{"compound": "WMoO6", "space_group": "P4mm", "system": "-2.4% biaxial strain in the (001) plane, other dimensions held", "method": "PET-OMat-S (machine-learned potential)", "remark": "without LO-TO splitting", "highest phonon wavenumber at q = 0 (without LO–TO splitting) [cm^-1]": 1059}